First-principles data

molybdenum in #229, decohesion at a (100) layer of manganese atoms substituting for molybdenum, manganese sheet concentration 2.52/nm², equivalent to 1 in every 4 primitive planar cells, neutral supercell, split at an interlayer distance of 1.58 Å; RPBE on rescaled r2SCAN geometries (remark: not checked against measurements; may be of another magnetic state); change in rigid work of separation per Mn atom relative to the pure crystal -1.25 eV; maximum traction under rigid separation (estimated at the r2SCAN peak-traction opening) 35.2 GPa; peak traction change Δσ_max/σ_max,0 relative to the pure crystal (estimated at the r²SCAN peak opening) -5.2 %